Simulation summary

trigonal In<sub>3</sub>PSb<sub>2</sub> in P3m1
functional: PET-OMat-S+D3(BJ) (machine-learned potential)
Voigt–Reuss–Hill shear modulus: 17.37 GPa
modulus of elasticity (Hill average): 46.10 GPa
elastic stiffness constant C<sub>11</sub>: 67.80 GPa
elastic stiffness constant C<sub>12</sub>: 35.36 GPa
elastic stiffness constant C<sub>13</sub>: 27.07 GPa
elastic stiffness constant C<sub>33</sub>: 84.86 GPa

La3LuS6 in P3m1
functional: PET-OMAD-S+D3(BJ) (machine-learned potential)
remark: doubtful: it relaxed to a cell whose proportions differ from the given one's by over 8%
Voigt–Reuss–Hill shear modulus: 18.32 GPa
modulus of elasticity (Hill average): 50.11 GPa
elastic stiffness constant C<sub>11</sub>: 98.40 GPa
elastic stiffness constant C<sub>12</sub>: 54.97 GPa
elastic stiffness constant C<sub>13</sub>: 56.18 GPa
elastic stiffness constant C<sub>33</sub>: 61.53 GPa